[TASK on r2SCAN geometries] InGaZnO₄ in the R3m structure with 11.1% P occupancy of the Ga positions (dopant density 1.4×10²¹ cm⁻³), ordered uncharged dopants of point symmetry m, crystal with separate gallium and zinc layers, r2SCAN-optimized lattice of the undoped material, spin-orbit effects ignored (remark: not checked against measurements): calculated undoped host band gap = 2.671 eV
[HSE06] MgO [Fm-3m], B on Mg's site next to Na on Mg's site, charge -1, spin 1/2, about Cs symmetry, nucleus: O with 5 Mg at 1.95 to 2.05 Å, 2.75 Å from the atom with the most spin, mean of 2 alike: site-projected net spin of p character (PAW sphere) = 0.021 electrons